Task: estimate the LAK on r2SCAN geometries result for an In atom (neighbours O at 2.05, 2.14, 2.17, 2.22 and 2.27 Å; nearest metal In at 3.22 Å; 4.26 Å from the defect) at an O vacancy (charge +1; the missing O was bonded to 3 In and 1 Ga; nearest metals In at 1.5 Å, In at 2.1 Å, In at 2.4 Å, Ga at 2.8 Å and In at 3.6 Å) in a-InGaZnO₄ (cooling rate 270 K/ps) (remark: not checked against measurements; a learned potential made the glass; the isotropic part lacks core polarization; this form is never the stable one in HSE06).
Answer: isotropic ¹¹⁵In hyperfine coupling 131 MHz, principal ¹¹⁵In hyperfine value (smallest in size) 127 MHz, principal ¹¹⁵In hyperfine value (middle in size) 128 MHz and principal ¹¹⁵In hyperfine value (largest in size) 139 MHz

Task: estimate the LAK on r2SCAN geometries result for an In atom (neighbours O at 2.06, 2.16, 2.19, 2.27, 2.36 and 2.60 Å; nearest metal In at 3.40 Å; 4.03 Å from the defect) at an O vacancy (charge +1; the missing O was bonded to 1 In, 1 Ga and 2 Zn; nearest metals In at 1.8 Å, Zn at 2.2 Å, Zn at 2.6 Å, Ga at 3.0 Å and Ga at 3.6 Å) in amorphous oxide with a metal composition of In:Ga:Zn = 3:1:2 (remark: not checked against measurements; a learned potential made the glass; the isotropic part lacks core polarization; this form is never the stable one in HSE06).
Answer: isotropic ¹¹⁵In hyperfine coupling 36.4 MHz, principal ¹¹⁵In hyperfine value (smallest in size) 35.8 MHz, principal ¹¹⁵In hyperfine value (middle in size) 36.2 MHz and principal ¹¹⁵In hyperfine value (largest in size) 37.2 MHz

Q: What does DFT-r2SCAN give for an In atom (neighbours O at 2.10, 2.12, 2.16, 2.18 and 2.41 Å; nearest metal In at 3.27 Å; 3.98 Å from the defect) at an O vacancy (charge +1; the missing O was bonded to 4 In; nearest metals In at 1.7 Å, In at 2.4 Å, In at 2.5 Å, In at 2.8 Å and Zn at 3.6 Å) in amorphous indium-zinc oxide (2:1 In:Zn) (remark: not checked against measurements; a learned potential made the glass; it may ionize in a larger cell; this method's Ga and In couplings were 30 to 70% too small in two measured radicals; the isotropic part lacks core polarization; this form is never the stable one in HSE06)?
A: The isotropic ¹¹⁵In hyperfine coupling is 127 MHz, the principal ¹¹⁵In hyperfine value (smallest in size) is 121 MHz, the principal ¹¹⁵In hyperfine value (middle in size) is 122 MHz and the principal ¹¹⁵In hyperfine value (largest in size) is 136 MHz.

Q: What does DFT-r2SCAN give for an In atom (neighbours O at 2.10, 2.12, 2.12, 2.26 and 2.32 Å; nearest metal In at 3.17 Å; 2.23 Å from the defect) with the most spin in its sphere at an O vacancy (charge +1; the missing O was bonded to 4 In; nearest metals In at 2.2 Å, In at 2.2 Å, In at 2.3 Å, In at 2.7 Å and In at 3.8 Å) in amorphous oxide with a metal composition of In:Ga:Zn = 4:1:1 (remark: not checked against measurements; a learned potential made the glass; it may ionize in a larger cell; this method's Ga and In couplings were 30 to 70% too small in two measured radicals; the isotropic part lacks core polarization; this form is never the stable one in HSE06)?
A: The isotropic ¹¹⁵In hyperfine coupling is 1579 MHz, the principal ¹¹⁵In hyperfine value (smallest in size) is 1542 MHz, the principal ¹¹⁵In hyperfine value (middle in size) is 1546 MHz and the principal ¹¹⁵In hyperfine value (largest in size) is 1648 MHz.

Q: What does DFT-r2SCAN give for an In atom (neighbours O at 2.08, 2.10, 2.14, 2.27 and 2.32 Å; nearest metal In at 3.23 Å; 3.03 Å from the defect) at interstitial H (charge 0; as H on metal; nearest metals Zn at 1.7 Å, In at 2.1 Å, Zn at 2.4 Å, Zn at 2.9 Å and In at 3.0 Å) in amorphous indium-zinc oxide (1:1 In:Zn) (remark: a learned potential made the glass; the structure isn't a minimum in HSE06; this method's Ga and In couplings were 30 to 70% too small in two measured radicals; the isotropic part lacks core polarization; this form is never the stable one in HSE06)?
A: The isotropic ¹¹⁵In hyperfine coupling is -46.3 MHz, the principal ¹¹⁵In hyperfine value (smallest in size) is -45.5 MHz, the principal ¹¹⁵In hyperfine value (middle in size) is -45.8 MHz and the principal ¹¹⁵In hyperfine value (largest in size) is -47.7 MHz.

Task: estimate the HSE06 on r2SCAN geometries result for an In atom (neighbours O at 2.07, 2.11, 2.12, 2.17 and 2.17 Å; nearest metal Zn at 2.95 Å; 3.2 Å from the defect) at interstitial H (charge 0; as H on metal; nearest metals Zn at 1.9 Å, Zn at 2.2 Å, Zn at 2.7 Å, Zn at 2.7 Å and Zn at 2.9 Å) in amorphous In-Zn oxide (In:Zn = 1:3) (remark: a learned potential made the glass; this method's Ga and In couplings were 30 to 70% too small in two measured radicals; the isotropic part lacks core polarization; this form is never the stable one in HSE06).
Answer: isotropic ¹¹⁵In hyperfine coupling -25.2 MHz, principal ¹¹⁵In hyperfine value (smallest in size) -24.8 MHz, principal ¹¹⁵In hyperfine value (middle in size) -24.9 MHz and principal ¹¹⁵In hyperfine value (largest in size) -26.0 MHz

Q: What does DFT-r2SCAN give for an In atom (neighbours O at 2.04, 2.08, 2.15, 2.19 and 2.38 Å; nearest metal Ga at 3.11 Å; 4.35 Å from the defect) at an O vacancy (charge +1; the missing O was bonded to 1 In and 2 Ga; nearest metals Ga at 1.8 Å, Ga at 1.9 Å, In at 2.2 Å, Ga at 3.0 Å and Ga at 3.2 Å) in amorphous oxide with a metal composition of In:Ga:Zn = 1:4:1 (remark: not checked against measurements; a learned potential made the glass; this method's Ga and In couplings were 30 to 70% too small in two measured radicals; the isotropic part lacks core polarization; this form is never the stable one in HSE06)?
A: The isotropic ¹¹⁵In hyperfine coupling is 71.6 MHz, the principal ¹¹⁵In hyperfine value (smallest in size) is 70.5 MHz, the principal ¹¹⁵In hyperfine value (middle in size) is 71.2 MHz and the principal ¹¹⁵In hyperfine value (largest in size) is 73.2 MHz.

Task: estimate the HSE06 on r2SCAN geometries result for an In atom (neighbours O at 2.13, 2.14, 2.30, 2.33 and 2.35 Å; nearest metal Zn at 2.92 Å; 2.11 Å from the defect) with the most spin in its sphere at an O vacancy (charge +1; the missing O was bonded to 2 In and 2 Zn; nearest metals Zn at 2.0 Å, In at 2.1 Å, In at 2.3 Å, Zn at 2.4 Å and In at 3.2 Å) in amorphous In-Ga-Zn oxide (In:Ga:Zn = 1:1:2) (remark: not checked against measurements; a learned potential made the glass; this method's Ga and In couplings were 30 to 70% too small in two measured radicals; the isotropic part lacks core polarization; this form is never the stable one in HSE06).
Answer: isotropic ¹¹⁵In hyperfine coupling 2561 MHz, principal ¹¹⁵In hyperfine value (smallest in size) 2503 MHz, principal ¹¹⁵In hyperfine value (middle in size) 2504 MHz and principal ¹¹⁵In hyperfine value (largest in size) 2677 MHz

Q: What does HSE06 on r2SCAN geometries give for an In atom (neighbours O at 2.10, 2.19, 2.24, 2.26 and 2.60 Å; nearest metal Ga at 2.99 Å; 2.18 Å from the defect) at an O vacancy holding one H (charge 0; as H on metal; the missing O was bonded to 1 In and 3 Ga; nearest metals Ga at 1.7 Å, In at 2.2 Å, Ga at 2.3 Å, Ga at 2.4 Å and Ga at 3.0 Å) in amorphous In-Ga-Zn oxide (In:Ga:Zn = 1:3:2) (remark: not checked against measurements; a learned potential made the glass; this method's Ga and In couplings were 30 to 70% too small in two measured radicals; the isotropic part lacks core polarization; this form is never the stable one in HSE06)?
A: The isotropic ¹¹⁵In hyperfine coupling is 1690 MHz, the principal ¹¹⁵In hyperfine value (smallest in size) is 1626 MHz, the principal ¹¹⁵In hyperfine value (middle in size) is 1629 MHz and the principal ¹¹⁵In hyperfine value (largest in size) is 1815 MHz.

Task: estimate the HSE06 on r2SCAN geometries result for an In atom (neighbours O at 2.13, 2.14, 2.16, 2.19 and 2.23 Å; nearest metal Ga at 3.02 Å; 4.88 Å from the defect) at an O vacancy holding one H (charge 0; as H on metal; the missing O was bonded to 2 In and 2 Ga; nearest metals Ga at 1.9 Å, Ga at 2.1 Å, In at 2.2 Å, In at 2.6 Å and Ga at 3.4 Å) in amorphous In-Ga oxide (In:Ga = 2:1) (remark: not checked against measurements; a learned potential made the glass; it may ionize in a larger cell; this method's Ga and In couplings were 30 to 70% too small in two measured radicals; the isotropic part lacks core polarization; this form is never the stable one in HSE06).
Answer: isotropic ¹¹⁵In hyperfine coupling 141 MHz, principal ¹¹⁵In hyperfine value (smallest in size) 138 MHz, principal ¹¹⁵In hyperfine value (middle in size) 138 MHz and principal ¹¹⁵In hyperfine value (largest in size) 146 MHz

Task: estimate the LAK on r2SCAN geometries result for an In atom (neighbours O at 2.10, 2.11, 2.21, 2.23, 2.36 and 2.46 Å; nearest metal Ga at 3.15 Å; 4.54 Å from the defect) at an O vacancy (charge +1; the missing O was bonded to 1 In and 2 Ga; nearest metals Ga at 1.7 Å, In at 2.1 Å, Ga at 2.5 Å, In at 3.1 Å and Ga at 3.6 Å) in amorphous indium-gallium oxide (1:2 In:Ga) (remark: not checked against measurements; a learned potential made the glass; the isotropic part lacks core polarization; this form is never the stable one in HSE06).
Answer: isotropic ¹¹⁵In hyperfine coupling 25.3 MHz, principal ¹¹⁵In hyperfine value (smallest in size) 24.5 MHz, principal ¹¹⁵In hyperfine value (middle in size) 25.1 MHz and principal ¹¹⁵In hyperfine value (largest in size) 26.4 MHz

Task: estimate the HSE06 on r2SCAN geometries result for an In atom (neighbours O at 2.03, 2.05, 2.09 and 2.17 Å; nearest metal Zn at 3.01 Å; 3.83 Å from the defect) at an O vacancy (charge +1; the missing O was bonded to 1 In, 1 Ga and 1 Zn; nearest metals In at 2.1 Å, Ga at 2.2 Å, Zn at 2.4 Å, Zn at 3.2 Å and Ga at 3.2 Å) in amorphous In-Ga-Zn oxide (In:Ga:Zn = 1:3:6) (remark: not checked against measurements; a learned potential made the glass; it may ionize in a larger cell; this method's Ga and In couplings were 30 to 70% too small in two measured radicals; the isotropic part lacks core polarization; this form is never the stable one in HSE06).
Answer: isotropic ¹¹⁵In hyperfine coupling 175 MHz, principal ¹¹⁵In hyperfine value (smallest in size) 173 MHz, principal ¹¹⁵In hyperfine value (middle in size) 173 MHz and principal ¹¹⁵In hyperfine value (largest in size) 180 MHz

Q: What does HSE06 on r2SCAN geometries give for an In atom (neighbours O at 2.09, 2.12, 2.19, 2.24, 2.35 and 2.49 Å; nearest metal Zn at 2.97 Å; 4.72 Å from the defect) at an O vacancy (charge +1; the missing O was bonded to 1 In and 2 Ga; nearest metals Ga at 1.6 Å, Ga at 2.0 Å, In at 2.5 Å, Zn at 3.4 Å and Zn at 3.5 Å) in amorphous oxide with a metal composition of In:Ga:Zn = 2:1:2 (remark: not checked against measurements; a learned potential made the glass; the structure isn't a minimum in HSE06; it may ionize in a larger cell; this method's Ga and In couplings were 30 to 70% too small in two measured radicals; the isotropic part lacks core polarization; this form is never the stable one in HSE06)?
A: The isotropic ¹¹⁵In hyperfine coupling is 40.1 MHz, the principal ¹¹⁵In hyperfine value (smallest in size) is 39.3 MHz, the principal ¹¹⁵In hyperfine value (middle in size) is 39.5 MHz and the principal ¹¹⁵In hyperfine value (largest in size) is 41.6 MHz.

Q: What does LAK on r2SCAN geometries give for an In atom (neighbours O at 2.11, 2.17, 2.17, 2.18, 2.29 and 2.32 Å; nearest metal Zn at 3.25 Å; 5.1 Å from the defect) at an O vacancy (charge +1; the missing O was bonded to 3 In and 1 Zn; nearest metals In at 1.9 Å, In at 2.1 Å, In at 2.7 Å, Zn at 2.7 Å and In at 3.6 Å) in amorphous oxide with a metal composition of In:Ga:Zn = 5:1:3 (remark: not checked against measurements; a learned potential made the glass; it may ionize in a larger cell; the isotropic part lacks core polarization; this form is never the stable one in HSE06)?
A: The isotropic ¹¹⁵In hyperfine coupling is 61.3 MHz, the principal ¹¹⁵In hyperfine value (smallest in size) is 59.0 MHz, the principal ¹¹⁵In hyperfine value (middle in size) is 59.2 MHz and the principal ¹¹⁵In hyperfine value (largest in size) is 65.6 MHz.

Task: estimate the DFT-r2SCAN result for an In atom (neighbours O at 2.07, 2.08, 2.11 and 2.21 Å; nearest metal In at 2.99 Å; 2.19 Å from the defect) at an O vacancy holding one H (charge 0; as H on metal; the missing O was bonded to 2 In and 1 Zn; nearest metals In at 1.8 Å, Zn at 2.0 Å, In at 2.2 Å, In at 3.5 Å and Ga at 3.5 Å) in amorphous oxide with a metal composition of In:Ga:Zn = 4:2:3 (remark: not checked against measurements; a learned potential made the glass; it may ionize in a larger cell; this method's Ga and In couplings were 30 to 70% too small in two measured radicals; the isotropic part lacks core polarization; this form is never the stable one in HSE06).
Answer: isotropic ¹¹⁵In hyperfine coupling 1288 MHz, principal ¹¹⁵In hyperfine value (smallest in size) 1249 MHz, principal ¹¹⁵In hyperfine value (middle in size) 1251 MHz and principal ¹¹⁵In hyperfine value (largest in size) 1364 MHz

Q: What does HSE06 on r2SCAN geometries give for an In atom (neighbours O at 2.07, 2.09, 2.17, 2.18 and 2.30 Å; nearest metal In at 3.14 Å; 5.12 Å from the defect) at an O vacancy holding one H (charge 0; as H on metal; the missing O was bonded to 3 In; nearest metals In at 1.6 Å, In at 2.1 Å, In at 2.4 Å, In at 3.1 Å and In at 3.8 Å) in am-In₂O₃ (remark: not checked against measurements; a learned potential made the glass; this method's Ga and In couplings were 30 to 70% too small in two measured radicals; the isotropic part lacks core polarization; this form is never the stable one in HSE06)?
A: The isotropic ¹¹⁵In hyperfine coupling is 110 MHz, the principal ¹¹⁵In hyperfine value (smallest in size) is 107 MHz, the principal ¹¹⁵In hyperfine value (middle in size) is 107 MHz and the principal ¹¹⁵In hyperfine value (largest in size) is 116 MHz.